Task: estimate the RPBE on rescaled r2SCAN geometries result for brittle cleavage along a (111) sheet of Cr solutes occupying Rh lattice sites in Rh (Fm-3m, cubic) (4.0 Cr atoms/nm² (1 per 4 primitive surface cells), charge-neutral supercell, cleaved between atomic layers 2.19 Å apart) (remark: the same calculation in r2SCAN missed its lab check).
Answer: segregation energy per Cr atom from the bulk to the relaxed fracture surface (negative for an embrittler) 0.25 eV and relative change in relaxed W_sep vs. the pure crystal 4.2 %